Computed values

Task: estimate the DD-r2SCAN result for a complex of a zinc-on-aluminum substitution and a vacant aluminum site in w-aluminum nitride (net magnetization 3 μB (q = -1), 2 μB (q = -2)) (remark: the spin is unsure; the pair isn't bound at some charges; the carrier moves to other atoms on the way, and a lower barrier may exist; such barriers missed their lab check, and real ones can be far lower).
Answer: Marcus capture barrier (hole capture at charge -2) 1.49 eV

Task: estimate the HISS result for a fluorine-on-oxygen substitution in quartz-type germanium dioxide (net magnetization 1 μB (q = 0), 0 μB (q = -1), metastable geometry for q = 0) (remark: one charge is never the lowest (negative U); it has rearranged away from the named sites; one vibration describes it poorly; such barriers missed their lab check, and real ones can be far lower).
Answer: classical capture barrier from the configuration-coordinate curves (electron capture at charge 0) 0.02 eV, Marcus capture barrier (electron capture at charge 0) 0.00 eV and Marcus capture barrier (hole capture at charge -1) 0.36 eV

Task: estimate the DFT-r2SCAN result for BaTiO3 (P4mm) (tetragonal perovskite structure, in shear on (010) along [101], other stresses relaxed) (remark: in r2SCAN the structure is unstable, or nearly so, even before it's strained; the structure may change to another form before the highest stress).
Answer: true shear stress (at 1.92% shear strain) 1.50 GPa, true shear stress (at 2.4% shear strain) 2.07 GPa, true shear stress (at 3.5% shear strain) 3.16 GPa, true shear stress (at 7% shear strain) 6.42 GPa, true shear stress (at 10.5% shear strain) 8.85 GPa and true shear stress (at 14% shear strain) 10.1 GPa

Q: What does PBEsol ΔSCF on HSE06 geometries give for a Zr atom (bonded to 6 O at 1.94 to 2.64 Å; 2.1 Å from the defect's centre; 4.6 Å into the amorphous ZrO2 from the interface) at an O vacancy (charge +1; spin moment 1 μB; 5.7 Å into the amorphous ZrO2 from the interface) in a stack of non-crystalline ZrO2 layer over a non-crystalline Al2O3 underlayer (remark: atoms' shifts narrowly missed their lab check; one small model of the interface; the mean of any spin-split line; includes a move of the unpaired electrons, which photoemission may not show)?
A: The core-level Zr 3d binding-energy shift (relative to the same atom without the defect) is -0.29 eV.